Calculated properties

TASK predicts that an O vacancy near the interface of amorphous SiO2 on β-Ga2O3(010) (4.3 Å into the amorphous SiO2 from interface 1, at a site bonded to 2 Si) (remark: one site in one model; a nearby site is lower; a lower state of another sort isn't counted; not converged with the cell's size; the same calculation in HSE06 missed its lab check) has a thermodynamic transition level ε(+2/0) relative to the β-Ga₂O₃ VBM of 1.51 eV. HISS gives interstitial hydrogen near the interface of amorphous Al₂O₃ on (2̄01) β-Ga₂O₃ (0.2 Å into the β-Ga2O3 from interface 1, bonded to 1 O at charge +1, bonded to 3 Al at charge -1) (remark: one site in one model; one charge is only metastable; the same calculation in HSE06 missed its lab check) a thermodynamic transition level ε(+1/0) relative to the β-Ga₂O₃ VBM of 6.78 eV.